- GeSi11 (P3m1), Mg substituting for Si (site 9 of 11), 1 in 44: PET-OMat-S (machine-learned potential) energy of substitution 2.06 eV
- SrHfTe6 (Amm2), sheet, 1 layer: PBE+D3(BJ) mean NN distance 3.061 angstrom, thickness excluding van der Waals radii 9.214 angstrom, lattice parameter a 4.254 angstrom, lattice parameter b 4.334 angstrom